First-principles data

Formula  Symmetry  System  Theory  Result
Cu2AuPtPd  Cm  under 2.5 GPa  EAM (force field)  min. optical phonon freq. at Γ (imag. as negative) 95.51 cm⁻¹
Cu2NiSiO4  P2/m  -0.8% uniaxial strain along [001]  r²SCAN  net spin moment 0.25 Bohr magnetons per atom